First-principles data

formula	space group	system	method	remark	heat of solution from its element [eV]
tetragonal V5Si3	-	isolated Cu solute atom	r²SCAN	it replaces Si; with a chemical potential of -1.19 eV for the replaced atom	0.49
Ti3SiN	Cmcm	dilute Sn solute	r²SCAN	it replaces Si; with a chemical potential of -2.0 eV for the replaced atom	-0.39